Within PBEsol, Ir5FeLa4 (C2/m) is found to have a total magnetic moment per atom of 0.0 μB/atom.
Ti5AlGeSi8 (I41/a) was studied in r2SCAN, where its formation energy equals -0.5 eV atom⁻¹.
Within r2SCAN, a (111) slab of Co2B (I4/mcm) is found to have an electron work function of 4.7 eV.
NbIO6 (R-3) was studied in HSE06, where its total magnetic moment per atom equals 0.0 μB/atom.
A (11-20) slab of ReHfCsN4 (P63) was studied in r²SCAN+rVV10, where its surface energy per unit area equals 1.2 J m⁻².
SnCuLi2BS5 (C2221) was studied in r²SCANh, where its total magnetic moment per atom equals 0.0 μB/atom.
Within r2SCAN, full-Heusler AlTaFe2 (Fm-3m) is found to have a density ρ of 10.55 g/cc, an E_hull (compound itself excluded from the hull) of -37 meV atom⁻¹ and a cohesive energy Ec of 5.50 eV atom⁻¹.
Pd6Ac2Si (R-3m) was studied in RPBE (remark: relaxed again into space group Fm-3m), where its oxygen adsorption energy calculated with the RPBE functional equals 0.31 eV, its CO adsorption energy using the revised PBE functional of Hammer, Hansen and Nørskov equals -0.83 eV and its RPBE-calculated ΔE_ads(O) − ΔE_ads(CO) equals 1.13 eV.
Within RPBE, a (10-10) slab of Bi2ScEr (P-3m1) is found to have a nitrogen adsorption energy calculated with the RPBE functional of 0.18 eV.
Within r²SCAN+U, a neutral missing vanadium atom in VMgO2 (Fd-3m) is found to have a total magnetic moment change ΔM upon vacancy formation of 1 Bohr magnetons.
Hf2ScS6 (P-3m1) was studied in r²SCAN+rVV10, where its density ρ equals 4.97 g/cc, its E_hull (compound itself excluded from the hull) equals 142 meV atom⁻¹, its cohesive energy Ec equals 5.69 eV atom⁻¹ and its electronic density of states at the Fermi level N(EF) equals 0.23 per eV per atom.
Zn3Si5N8 (P1) was studied in r2SCAN, where its formation energy equals -0.8 eV atom⁻¹.